Calculated properties

BeZnS2 (beryllium zinc sulfide) (I-42d, No. 122) by mBEEF -> formation energy -1.0 eV/atom